Computed values

Compound  Space group  System  Functional  Remark  Mode-averaged phonon-defect scattering rate at ν = 2 THz [ns⁻¹]  Mode-averaged phonon-defect scattering rate at ν = 3 THz [ns⁻¹]  Mode-averaged phonon-defect scattering rate at ν = 4 THz [ns⁻¹]  Mode-averaged phonon-defect scattering rate at ν = 6 THz [ns⁻¹]  Mode-averaged phonon-defect scattering rate at ν = 8 THz [ns⁻¹]  Mode-averaged phonon-defect scattering rate at ν = 12 THz [ns⁻¹]
4H-SiC  P63mc  Mo on Si's site, 4H polytype, quasi-cubic (k) Si site, charge +1, 1 unpaired electron, no free-carrier scattering, 1e20 defects/cm³  PBEsol (partly with r²SCAN force constants) + T-matrix and Boltzmann transport  the same calculation in r2SCAN missed its lab check on dopants that give free carriers; the defect's scattering is probably a little low; leaves out scattering by the defect's spin or reorientation; rough, as its electronic state depends on the k-points; the force constants are rough; sensitive to a small gap between the defect's levels  1.2  22  240  160  110  86